Simulation summary

* BrGa2LiS2 (P3m1, #156): DFT-r2SCAN theoretical difference between the minimum direct gap and the fundamental band gap of the freestanding monolayer 0.00 eV, ionisation energy of a free-standing layer 6.21 eV, work function difference ΔΦ between the two faces of a free-standing layer 2.97 eV, theoretical band gap increase from bulk to freestanding monolayer -0.93 eV, total magnetic moment per area of an isolated single layer 0 μB per nm²
* HNbSe2 (P6_3/mmc, #194): vdW-DF-cx theoretical difference between the minimum direct gap and the fundamental band gap of the freestanding monolayer 0.39 eV, ionisation energy of a free-standing layer 6.14 eV, work function difference ΔΦ between the two faces of a free-standing layer 0.00 eV, theoretical band gap increase from bulk to freestanding monolayer 0.93 eV, total magnetic moment per area of an isolated single layer 0 μB per nm²
* La2GeBr2 (R-3m): r2SCAN+rVV10 theoretical difference between the minimum direct gap and the fundamental band gap of the freestanding monolayer 0.04 eV, ionisation energy of a free-standing layer 4.91 eV, work function difference ΔΦ between the two faces of a free-standing layer 0.00 eV, theoretical band gap increase from bulk to freestanding monolayer 0.05 eV, total magnetic moment per area of an isolated single layer 0 μB per nm²
* La2GeCl2 (R-3m): r2SCAN+rVV10 theoretical difference between the minimum direct gap and the fundamental band gap of the freestanding monolayer 0.09 eV, ionisation energy of a free-standing layer 4.59 eV, work function difference ΔΦ between the two faces of a free-standing layer 0.00 eV, theoretical band gap increase from bulk to freestanding monolayer 0.09 eV, total magnetic moment per area of an isolated single layer 0 μB per nm²